Calculations on a (100) superlattice of anatase TiO2 and SnO2 (2 and 1 cation planes in turn, stress-free, space group Imma) with r2SCAN+rVV10 (remark: not checked against measurements) yield an ECoN(Sn) of 5.9, a maximum displacement of tin atoms from their ideal sites of 0.05 Å and a maximum displacement of oxygen atoms from their ideal sites of 0.08 Å.